{"compound": "P₂Pd₁₅", "space_group": "R3̄, No. 148", "system": "(101̄1) surface plane", "method": "r²SCAN", "γ_surf [J m-2]": 1.6}
{"compound": "ordered Mg₀.₅Zn₀.₅S", "space_group": "Pna2₁, No. 33", "method": "r2SCANh", "calculated energy band gap [eV]": 4.1}
{"compound": "Fe₅Ga₃O₁₂", "space_group": "Cm, No. 8", "method": "r2SCAN+U", "compression modulus [GPa]": 170}
{"compound": "InN₅TiZr₂", "space_group": "Cm, No. 8", "method": "r²SCAN", "volume per atom [Å3/atom]": 15}
{"compound": "Ga₄Mo", "space_group": "Cmmm, No. 65", "method": "r²SCAN", "remark": "the magnetic order is undecided", "maximum on-site magnetic moment [μ_B]": 0.19, "magnetic polarization J [T]": 0.00, "abs((N_↑ − N_↓)/(N_↑ + N_↓)) at EF [%]": 0.00, "ferromagnetic stabilization energy relative to the lowest competing magnetic order [meV per magnetic atom]": -1.5}
{"compound": "BaO₆PdSc₂", "space_group": "I4/mmm, No. 139", "method": "r²SCAN", "calculated direct gap Eg^dir [eV]": 2.07}
{"compound": "La₂O₇Zr₂", "space_group": "Fd3̄m, No. 227", "system": "(110) surface plane", "method": "r²SCAN", "γ_surf [J m-2]": 1.3}
{"compound": "Bi₂Mn₂O₃S₂", "space_group": "I4̄m2, No. 119", "method": "r2SCAN+rVV10", "shear modulus [GPa]": 23, "modulus of elasticity [GPa]": 64}
{"compound": "Co4AgZn5", "space_group": "P4/mmm", "method": "PBEsol", "volume per atom [Å3/atom]": 12}
{"compound": "IrO₄Sn", "space_group": "Pmmm, No. 47", "method": "r2SCAN+rVV10", "density [g cm⁻³]": 9.22, "E_coh [eV atom⁻¹]": 5.18, "Fermi-level density of states [per eV per atom]": 0.251}
{"compound": "B₃Pd₇", "space_group": "P6₃mc, No. 186", "system": "(213̄0) surface plane", "method": "r²SCAN", "WF [eV]": 4.8}
{"compound": "Ca₂RhSi", "space_group": "P1̄, No. 2", "method": "r²SCAN", "density [g cm⁻³]": 3.74, "decomposition energy ΔEd (compound minus competing phases) [meV atom⁻¹]": 37, "E_coh [eV atom⁻¹]": 4.24, "Fermi-level density of states [per eV per atom]": 0.35}